| compound | symmetry | method | remark | magnetic moment per atom [Bohr magnetons per atom] |
|---|---|---|---|---|
| rhombohedral BiNaSe2 | R-3m, No. 166 | r2SCAN+rVV10 | - | 0.00 |
| tetragonal ZnSiBi2 | I-42d, No. 122 | r2SCAN+rVV10 | - | 0.00 |
| cubic ZnLa4Te3 | Pm-3m, No. 221 | r2SCAN+rVV10 | - | 0.00 |
| BaIrIn6 | Immm | DFT-r2SCAN | - | 0.00 |
| monoclinic GaAgSeS | Cc, No. 9 | DFT-HSE06 | - | 0.00 |
| tetragonal ordered Hg0.5Zn0.5Te | I-42d, No. 122 | r2SCAN+rVV10 | - | 0.00 |
| cubic Al6Sr4O13 | I-43m, No. 217 | r2SCAN+rVV10 | - | 0.00 |
| tetragonal ScCuBa2O4 | P4/mmm, No. 123 | r2SCAN0 | - | 0.00 |
| orthorhombic Li3SbSe4 | Pmn21, No. 31 | r2SCANh | - | 0.00 |
| Y2Ni2Se | R-3m | DFT-r2SCAN | the magnetic order is undecided | 0.00 |
| C49 TiSi2 | Cmcm | DFT-PBEsol | - | 0.00 |
| orthorhombic Ta2HfC2 | Immm, No. 71 | DFT-r2SCAN | - | 0.00 |